Simulation summary

formula; space group; functional; result
Mg6IrPt5; P2/m; r2SCAN; "DOS at E_F with SOC 0.23 per eV per atom; atomization energy per atom with SOC 4.30 eV atom⁻¹"
Rb3PaPu2Se6; C2/m; HSE06; calculated minimum vertical gap between the valence and conduction bands 0.44 eV